compound  space group  case  functional  remark  result
amorphous Al2O3 with 7.2 F atoms/nm²  -  C atom (bonded to H and 2 C, and to Al of the surface) of intact adsorbed MgCp2, surface coverage 0.90 nm⁻²  r2SCAN+rVV10  one small patch, and a learned potential made the glass; the surface is metastable, as it has a lower form; partly dissociated, with a bond stretched by over 18%; a bond of the surface opens  C–H bond length 1.09 Å; shortest C–C bond 1.43 Å; max. C-C bond distance 1.45 Å; carbon–aluminum bond distance to the surface 2.03 Å; z − z(top heavy atom of the adsorbate-free surface) 0.7 Å
monoclinic HfO2  P21/c  W on Hf's site next to interstitial H, net spin 1 μB at charge 0 and 2 μB at charge -1  r²SCAN  the host also self-traps holes; such values missed their lab check  spectral width of the emission at T = 0 K (h⁺ capture, initial q = -1) 0.51 eV
reaction SiH3N(CH3)2* → N(CH3)2* + SiH3* on Si-terminated MnP-type RhSi(011) (axes b < a < c) precovered with 3.8 PF3 per nm²  -  slab cell with a surface area of 1.58 nm²  optB88-vdW//rev-vdW-DF2  the same calculation in rev-vdW-DF2 missed its lab check on clean surfaces' barriers; the layer rearranges into a higher form than its reference, and a lower one may exist; an adsorbed state may be short-lived; it may split as it lands; the barrier may be far too high, as the path may not begin at the reactant's lowest pose; only an estimate, as no saddle converged  transition-state energy relative to the adsorbed reactant 0.41 eV
zinc-blende InP  F-43m  K on In's site, charge -2, K relaxed off the site, no free-carrier scattering, 1e20 defects/cm³  HSE06 (partly with r2SCAN force constants) + T-matrix and Boltzmann transport  the same calculation in r2SCAN missed its lab check on dopants that give free carriers; the defect's scattering is probably a little low  lattice contribution to the thermal conductivity at 200 K 24.3 W/m-K; lattice contribution to the thermal conductivity at 400 K 14.8 W/m-K; lattice contribution to the thermal conductivity at 600 K 10.8 W/m-K
wurtzite ZnO  P63mc  S on O's site next to a vacancy of O, net spin 0 μB at charge +2 and 1 μB at charge +1, in a metastable form at charge +1  r²SCAN  one charge is never the lowest (negative U); such values missed their lab check  Franck–Condon energy EFC in final charge state +2, from the ground-state geometry of initial charge state +1 1.15 eV; electron–phonon coupling strength (Huang–Rhys factor) in charge state +2, from the geometry of charge state +1 78; effective mode energy in charge state +2, one-dimensional +2/+1 configuration coordinate 13 meV; effective mode energy in charge state +1, one-dimensional +2/+1 configuration coordinate 13 meV
tetragonal SrTiO3  I4/mcm  Rh on Ti's site, charge +1, spin 1, about C1 symmetry, nucleus: Sr with 12 O at 2.66 to 2.86 Å, 3.38 Å from the atom with the most spin  PBEsol on HSE06 geometries  some of the distortion may be the host's own; the isotropic part lacks core polarization  strontium-87 Fermi-contact hyperfine coupling -1.18 MHz; ⁸⁷Sr anisotropic hyperfine coupling b (A∥ = a + 2b) -0.30 MHz
2H-molybdenum(IV) telluride  #194  Co_Mo defect  r2SCAN+rVV10  -  Bader charge on Co for defect charge state q = +1 0.12 e; Bader charge on Co for defect charge state q = 0 0.13 e; Bader charge on Co for defect charge state q = -1 0.16 e; Bader charge on Co for defect charge state q = -2 0.16 e
WOCl4* on Si-terminated tetragonal WSi2(112) with W* preadsorbed at 18.5 nm⁻²  -  slab cell with a surface area of 1.24 nm²  optB88-vdW//rev-vdW-DF2  the same calculation in rev-vdW-DF2 missed its lab check on clean surfaces; an adsorbed state may be short-lived; it may split as it lands; the layer is metastable  adsorption energy (negative values indicate binding) -7.20 eV
H2O2* + Cl* → OOH* + HCl* on Rh(111) (6.0 Cl/nm² precoverage)  -  slab cell with a surface area of 1.01 nm²  optB88-vdW//rev-vdW-DF2  the same calculation in rev-vdW-DF2 missed its lab check on clean surfaces' barriers; an adsorbed state may be short-lived; only an estimate, as no saddle converged; the top lies below the separated reactants or products  reaction barrier referenced to the separately adsorbed reactants 0.88 eV; reverse reaction barrier with respect to separately adsorbed products -0.06 eV
ZnInGaO4  R3m  vacancy on In's site, ordered model, charge -3, no free-carrier scattering, 1e20 defects/cm³  r2SCAN + T-matrix and Boltzmann transport  this method missed its lab check on dopants that give free carriers; the defect's scattering is probably a little low; the real, disordered material conducts heat much less well; a lower structure may have been missed; this charge state may not be the stable one  c-axis lattice thermal conductivity κL at 300 K 13.1 W/m-K
zirconium boride  #191  Zn_Zr defect  r²SCAN  not checked against measurements; may not be converged with the cell's size  Zn impurity formation energy, referenced to bulk Zn and bulk Zr 4.65 eV
dissociation of adsorbed CH2CHC into adsorbed CHCHC and H on Pt(111)  -  -  RPBE//rev-vdW-DF2  -  transition-state energy relative to the adsorbed reactant 1.21 eV
glassy LaAlO3  -  one H2 molecule  r2SCAN on r2SCAN+rVV10 geometries  not checked against measurements; a learned potential made the glass; in some cells a lower site may be missing, or a structure isn't fully relaxed  median over 5 cells of the minimum solution energy (relative to the free gas, negative if bound) 0.11 eV
the reaction Al(CH3)3Cl* → Al(CH3)3* + Cl* on Al-terminated D023-ZrAl3(110)  -  -  optB88-vdW//rev-vdW-DF2  this method puts whole depositions too far uphill  reaction energy for separately adsorbed reactants and products -0.55 eV
V_O–2H complex near the o-Hf0.5Zr0.5O2(100)/a-SiO2 interface  -  5.7 Å into the a-SiO2 from interface 1  HSE06  one site in one model; includes a wider rearrangement of the stack; the passivant doesn't stay bonded at the defect; not checked against measurements  binding energy (positive if bound) relative to 2 free H atoms (Fermi level at the VBM of orthorhombic Hf0.5Zr0.5O2) 7.73 eV
amorphous In-Ga mixed oxide with a molar In-to-Ga ratio of 2:1  -  In atom (bonded to 5 O; 3.97 Å from the defect) at an O vacancy (charge +2; the missing O was bonded to 3 In and 1 Ga; nearest metals In at 2.4 Å, Ga at 2.5 Å, In at 2.5 Å, In at 2.6 Å and Ga at 3.3 Å)  LAK on r2SCAN geometries  such values missed their lab check, which had only other elements; a learned potential made the glass; includes a lasting rearrangement of the glass  C_Q (e²qQ/h) of ¹¹⁵In -276 MHz
an As vacancy near the interface of pseudomorphic In0.5Ga0.5As on InP(001)  -  9.6 Å into the In0.5Ga0.5As from interface 2, at a site bonded to 2 Ga + 2 In  HISS  one site in one model; one charge is only metastable; the defect moves or rebonds away from this site; not converged with the cell's size; the same calculation in HSE06 missed its lab check  defect transition level (-1/-3) above EV of In0.5Ga0.5As 1.26 eV; defect transition level (-2/-3) above EV of In0.5Ga0.5As 1.12 eV
beta-gallium sesquioxide  -  P_O defect, O site with Ga coordination number 4 and average bond distance 2.01 Å, supercell moment 1 μB for charge +4, 0 μB for charge +3  DD-r2SCAN + one-dimensional multiphonon theory with HSE06 coupling  it has rearranged away from the named sites; one charge is never the lowest (negative U); the same atoms are lower as another defect; an unsure charge correction; one vibration describes it poorly; other routes probably dominate; such values missed their lab check badly, and real capture can be far faster  direct non-radiative multiphonon capture cross-section for electrons at 300 K, defect initially in charge state +4 1.1e-20 cm²
calcium monosilicide  #63  V_Ca-C_i complex  r²SCAN  only metastable, as the same atoms are lower as a pair  defect relaxation volume (192-site supercell) -3.1 Å³; shortest defect–Si distance 1.84 Å; C defect to vacant-site-center distance 1.78 Å; Q_Bader(C), defect atom -2.41 e
cubic diamond (carbon)  -  Al_C-Al_C complex, most favourable atomic arrangement for each defect charge  DD-r2SCAN  the pair may not be bound  lowest principal value of the elastic dipole tensor for q = -1, EF = E_VBM (positive = expansive) 37.5 eV; median eigenvalue of Pij for q = -1 and EF = Ev (positive = lattice expansion) 58.1 eV; largest principal value of the elastic dipole tensor in charge state -1 with the Fermi level at the VBM (positive for lattice expansion) 61.4 eV
amorphous In-Ga mixed oxide with a molar In-to-Ga ratio of 1:5  -  Ga atom (bonded to 5 O; 3.95 Å from the defect) at an O vacancy holding one H (charge -1; as H on metal; the missing O was bonded to 1 In and 2 Ga; nearest metals Ga at 1.3 Å, Ga at 2.0 Å, In at 2.2 Å, Ga at 3.5 Å and Ga at 3.6 Å)  HSE06 on r2SCAN geometries  such values missed their lab check; a learned potential made the glass; metals trap two of the electrons, and in HSE06 such forms are almost never as stable as charge +1  quadrupole interaction constant C_Q of the ⁷¹Ga nucleus 14.3 MHz
amorphous In-Zn oxide (In:Zn = 2:1)  -  nearest metal to an H on metal at an O vacancy holding one H (charge -1; with two electrons trapped on metals)  LAK on r2SCAN geometries  such values missed their lab check; a learned potential made the glass; most sites may ionize in a larger cell; some sites aren't minima in HSE06; some sites include a lasting rearrangement of the glass; most sites are probably less stable than at charge +1  magnitude of the ⁶⁷Zn quadrupole coupling constant C_Q, averaged over 8 sites where the metal is Zn 19.3 MHz; minimum magnitude of the ⁶⁷Zn quadrupolar coupling constant C_Q over 8 sites where that atom is Zn 9.6 MHz; ⁶⁷Zn C_Q magnitude (max of 8 Zn sites) 31.7 MHz; SD (1σ) of abs(C_Q) for ⁶⁷Zn over 8 Zn sites 6.8 MHz
clean, dimerized Si0.5Ge0.5(100) with p(2x2) dimer buckling  -  surface Si atom (bonded to 2 Si and Ge, and to C of the adsorbate; 0.7 Å below the adsorbate-free surface's top heavy atom) beside reacted Mo(CO)6 (split into C5MoO5 (on Ge and Si) and CO (on Si)), surface coverage 0.82 nm⁻²  r2SCAN on r2SCAN+rVV10 geometries  one random arrangement of the alloy; other products may be lower  Bader atomic charge q(Si) in the electronic ground state 0.30 e; Bader charge of Si with the core hole (hole charge included) -0.26 e
ligand redistribution WO2Cl2(g) + Al(C2H5)3(g) → WO2(C2H5)Cl(g) + Al(C2H5)2Cl(g)  -  -  PBE0-D3(BJ) on a saddle from the learned potential OrbMol-v2  not checked against measurements; DFT didn't confirm this saddle  electronic energy of the singlet transition state relative to the separated reactants -58.7 kJ/mol
Si dangling bond (backed by two C and one N) with an added S near the nitrided SiO2/4H-SiC(11-20) interface  -  0.7 Å deep in the 4H-SiC, measured from interface 2  HSE06  one site in one model; shallow levels aren't counted; a lower structure may be missing  favored charge state with the Fermi energy at the 4H-SiC VBM 0.00 e; stable charge state at the CBM of 4H-SiC -1 e
gallium monoarsenide  -  O_As-B_Ga complex, charge 0, spin 1/2, about C3v symmetry, nucleus: Ga with 4 As at 2.46 Å, 7.62 Å from the atom with the most spin, mean of 3 alike  r2SCAN on HSE06 geometries  this charge is never the stable one; the isotropic part lacks core polarization; in a test radical the isotropic part was over 25% off the all-electron value  ⁶⁹Ga isotropic hyperfine coupling 29.0 MHz; anisotropic part (A∥ − a_iso)/2 of the ⁶⁹Ga hyperfine interaction 1.19 MHz
a shorted capacitor of polar (Pca21) Hf0.5Zr0.5O2 (001) between RuAl(110) electrodes  -  8 cation planes thick, ordered alloy, CsCl-type RuAl strained to fit the film, abrupt single-domain model, polarization counted from cubic fluorite, with 1 O removed for each outermost cation at its top interface, polarized away from the top interface, at the interface that the polarization points toward  r2SCAN+rVV10  not checked against measurements; the film reconstructed here  distance along the interface normal from the film's last cations to the 1st electrode layer 2.44 Å; vertical buckling in the electrode's terminating layer at the interface 0.46 Å; Bader charge summed over the near half of the electrode, per interface area 0.53 e/nm²; average atoms-in-molecules (AIM) charge q(O) of the film's outermost oxygen -1.38 e; z(outermost O) − z(outermost cations) in the film (z pointing outward) 0.93 Å
N3Nb4  #139  B bound to the N vacancy, energetically most favorable N site, B adjacent to 6 Nb  r²SCAN  -  d_min(B-Nb) 2.15 Å; d(B–V_N) with the vacancy at the nearest ideal N site 0.00 Å
Aurivillius-phase strontium bismuth tantalum oxide  #36  P_O defect, 8b site, CN = 1 (Ta), d_avg = 1.89 Å  HSE06  not checked against measurements  highest stable charge state 7 e; lower end of the stable charge-state range -1 e
β-Si3N4(0001) with 6.0 × 10¹⁴ NH2/cm² and 6.0 × 10¹⁴ NH/cm²  -  etch step (*N)SiF3 + SF4(g) → *N(SF3) + SiF4(g) (SF4 breaking the last Si-N back bond; once the site has reacted with 2 HF; the site also has a dative bond), A_cell = 1.50 nm²  r2SCAN+rVV10  this method missed its lab check on barriers; a higher saddle may lie on the way; other bonds change too; the reference surface relaxed to a lower form; the saddle covers only a later part of the step  forward barrier from the adsorbed state 1.71 eV; ΔETS vs. isolated reactants 1.10 eV
2H-MoTe2 (P63/mmc) with Nb on 4.17% of the Mo sites (5.4×10²⁰ cm⁻³)  -  bulk layered crystal, periodic array of neutral dopants, at the undoped r2SCAN+rVV10 lattice, no spin-orbit coupling  HSE06 on r2SCAN+rVV10 geometries  not checked against measurements  ratio of doped to pristine band group velocity at the Fermi level, with supercell folding corrected for 0.98; unfolded-band spectral weight at kF 84 %; contribution of niobium orbitals to the band on the Fermi surface (FS) 4.9 %; replaced-atom character of the undoped band at the Fermi surface 2.9 %
diffusion of the Ti vacancy along the Σ11 (113)[1-10] symmetric tilt grain boundary in rock-salt TiN  -  -  r²SCAN  not checked against measurements; not relaxed in its magnetic state  Em along [1-10] 1.29 eV; migration barrier along the easiest direction, referenced to bulk -2.58 eV; migration barrier in the easiest direction minus the bulk's, plus the segregation energy -2.98 eV